At the DFT-LDA level, NaRhS2 (P-3m1) shows a theoretical min. direct gap of 0.899 eV.
At the B3PW91 level, Ra2AuInO4 (P4/mmm) (+0.75% (110) biaxial strain) shows a theoretical min. direct gap of 3.099 eV.